Computed values

Calculations on outward P migration at the mixed Si/Ti termination of C54-TiSi2(131) (a < b < c, areal density 1.4 P nm⁻², outward hop from the lowest-energy site no deeper than 2.15 Å to the lowest-energy on-surface site) with RPBE on rescaled rev-vdW-DF2 geometries (remark: not checked against measurements; a host atom moved far off its site; metastable, as a structure with a displaced host atom lies over 1 eV lower; the saddle leads to a state with a displaced host atom; not the effective barrier, as the route passes a lower minimum that would trap the atom) yield an energy of the saddle point relative to the starting site, without zero-point energy of 0.13 eV.

With rev-vdW-DF2, we obtain for outward diffusion of O at the Rh(111) surface (the most weakly bound atom of an adsorbed layer of 5.3 O atoms/nm² (3 per cell), with the others left on the surface, from its most stable site 2.15 to 4.3 Å deep to that up to 2.15 Å deep) (remark: not checked against measurements; not the effective barrier, as the route passes a lower minimum that would trap the atom) an energy of the saddle point relative to the starting site, without zero-point energy of 1.61 eV.